Crystal & Symmetry & Theory & Average volume per atom [Å³/atom] \\
\hline
Hg$_3$S$_2$Se & P$\bar{3}$m1 & MACE-MPA-0 (machine-learned potential) & 22.8 \\